[HSE06 on r2SCAN geometries] InGaZnO4 in a low-density amorphous state at 5.24 g/cm³, O atom (bonded to 2 Ga and 1 Zn; 3.31 Å from the defect) at an O vacancy (charge 0; the missing O was bonded to 2 In and 1 Zn; nearest metals In at 1.6 Å, In at 1.7 Å, Zn at 2.2 Å, Ga at 3.2 Å and Zn at 3.3 Å) (remark: such values missed their lab check; a learned potential made the glass): quadrupole coupling C_Q of ¹⁷O = 5.06 MHz